Computed values

Q: What does EAM (force field) give for Al5Ag (P-3m1)?
A: The polycrystalline shear modulus in the Voigt-Reuss-Hill approximation is 27.66 GPa, the E_Hill is 75.06 GPa, the elastic constant C11 is 127.5 GPa, the elastic constant C12 is 69.78 GPa, the elastic constant C13 is 65.56 GPa and the elastic constant C33 is 128.4 GPa.

Task: estimate the Stillinger-Weber (force field) result for HgCd3Zn2S4Se2 (P1).
Answer: polycrystalline shear modulus in the Voigt-Reuss-Hill approximation 34.35 GPa, E_Hill 88.03 GPa, highest phonon frequency at q = 0 for the cell used in the calculation 426.4 1/cm, ΔE_mix vs. P1 Cd3Hg3S4Se2 and P1 Zn3Cd3S4Se2 -0.553 meV atom⁻¹, VRH Poisson's ratio 0.281 and longitudinal sound velocity vl (polycrystalline) 4.538 km s⁻¹

Q: What does r2SCAN give for ZrBa6O8 (Fm-3m)?
A: The polycrystalline shear modulus in the Voigt-Reuss-Hill approximation is 41.62 GPa, the E_Hill is 106.5 GPa, the elastic constant C11 is 138.4 GPa, the elastic constant C12 is 51.18 GPa, the elastic constant C44 is 40.36 GPa and the VRH Poisson's ratio is 0.279.

Q: What does HSE06+D3 give for Be3SeS2 (C2/m)?
A: The polycrystalline shear modulus in the Voigt-Reuss-Hill approximation is 19.86 GPa, the E_Hill is 50.12 GPa, the ΔE_mix vs. P-3m1 BeSe and P-3m1 BeS is 2.608 meV atom⁻¹ and the VRH Poisson's ratio is 0.262.

Q: What does MACE-MPA-0 (machine-learned potential) give for Pb6STe2Se3 (C2/m)?
A: The polycrystalline shear modulus in the Voigt-Reuss-Hill approximation is 21.51 GPa, the E_Hill is 55.13 GPa, the highest phonon frequency at q = 0 for the cell used in the calculation is 196.9 1/cm, the ΔE_mix vs. C2/m Pb6STe5 and C2/m Pb6SSe5 is 4.725 meV atom⁻¹, the VRH Poisson's ratio is 0.282 and the longitudinal sound velocity vl (polycrystalline) is 3.015 km s⁻¹.

Task: estimate the MEAM (force field) result for Mn2Fe2Co (R-3m).
Answer: polycrystalline shear modulus in the Voigt-Reuss-Hill approximation 48.84 GPa, E_Hill 133.4 GPa, elastic constant C11 249.7 GPa, elastic constant C12 128.7 GPa, elastic constant C13 114.2 GPa and elastic constant C33 279.7 GPa

Task: estimate the MACE-MPA-0 (machine-learned potential) result for Bi2ZnSr6 (P-62m).
Answer: polycrystalline shear modulus in the Voigt-Reuss-Hill approximation 14.66 GPa, E_Hill 35.83 GPa, elastic constant C11 41.20 GPa, elastic constant C12 12.31 GPa, elastic constant C13 13.10 GPa and elastic constant C33 34.50 GPa

Q: What does PET-OMAD-S (machine-learned potential) give for AlGaAu2Ba (I-4m2)?
A: The polycrystalline shear modulus in the Voigt-Reuss-Hill approximation is 20.36 GPa, the E_Hill is 55.50 GPa, the elastic constant C11 is 109.2 GPa, the elastic constant C12 is 54.44 GPa, the elastic constant C13 is 45.78 GPa and the elastic constant C33 is 98.85 GPa.

Task: estimate the MACE-MPA-0 (machine-learned potential) result for InFeCo2 (Immm).
Answer: polycrystalline shear modulus in the Voigt-Reuss-Hill approximation 66.82 GPa, E_Hill 177.3 GPa, elastic constant C11 212.2 GPa, elastic constant C12 149.2 GPa, elastic constant C44 110.0 GPa and VRH Poisson's ratio 0.326

Task: estimate the MACE-MPA-0 (machine-learned potential) result for Ge3C (R-3m).
Answer: polycrystalline shear modulus in the Voigt-Reuss-Hill approximation 19.97 GPa, E_Hill 54.36 GPa, elastic constant C11 96.26 GPa, elastic constant C12 47.64 GPa, elastic constant C13 46.57 GPa and elastic constant C33 115.5 GPa

Task: estimate the PET-OMat-S (machine-learned potential) result for V5CrC4 (Cm).
Answer: polycrystalline shear modulus in the Voigt-Reuss-Hill approximation 136.4 GPa, E_Hill 349.0 GPa, highest phonon frequency at q = 0 for the cell used in the calculation 752.3 1/cm, ΔE_mix vs. Cmcm Cr3C2 and Cmcm V3C2 8.131 meV atom⁻¹, VRH Poisson's ratio 0.280 and longitudinal sound velocity vl (polycrystalline) 8.574 km s⁻¹

Task: estimate the MACE-MPA-0 (machine-learned potential) result for PtSnO4 (Cmmm).
Answer: polycrystalline shear modulus in the Voigt-Reuss-Hill approximation 71.98 GPa, E_Hill 189.8 GPa, VRH Poisson's ratio 0.318, longitudinal sound velocity vl (polycrystalline) 5.578 km s⁻¹, vt (polycrystal) 2.880 km s⁻¹ and θD^el 418.8 K

Q: What does MACE-MPA-0 (machine-learned potential) give for LaYO3 (lanthanum yttrium oxide) (P-6m2)?
A: The polycrystalline shear modulus in the Voigt-Reuss-Hill approximation is 31.77 GPa, the E_Hill is 86.07 GPa, the elastic constant C11 is 136.5 GPa, the elastic constant C12 is 91.99 GPa, the elastic constant C13 is 43.20 GPa and the elastic constant C33 is 269.2 GPa.

Q: What does PET-OMat-S (machine-learned potential) give for In3Mg8 (C2/m)?
A: The polycrystalline shear modulus in the Voigt-Reuss-Hill approximation is 12.87 GPa, the E_Hill is 34.68 GPa, the VRH Poisson's ratio is 0.348, the longitudinal sound velocity vl (polycrystalline) is 3.939 km s⁻¹, the vt (polycrystal) is 1.904 km s⁻¹ and the θD^el is 224.3 K.

Q: What does MACE-MPA-0 (machine-learned potential) give for NaTePO5 (P-1)?
A: The polycrystalline shear modulus in the Voigt-Reuss-Hill approximation is 21.84 GPa, the E_Hill is 53.43 GPa, the VRH Poisson's ratio is 0.223, the longitudinal sound velocity vl (polycrystalline) is 4.036 km s⁻¹, the vt (polycrystal) is 2.410 km s⁻¹ and the θD^el is 326.1 K.

Q: What does MACE-MPA-0 (machine-learned potential) give for Ag2GeS3 (Cc)?
A: The polycrystalline shear modulus in the Voigt-Reuss-Hill approximation is 13.86 GPa, the E_Hill is 38.00 GPa, the VRH Poisson's ratio is 0.370, the longitudinal sound velocity vl (polycrystalline) is 3.804 km s⁻¹, the vt (polycrystal) is 1.726 km s⁻¹ and the θD^el is 204.1 K.